Calculated properties

CuPSe (Pmn2_1) by revTPSS => DOS near EF (about ±0.2 eV) 0.410 states/eV per atom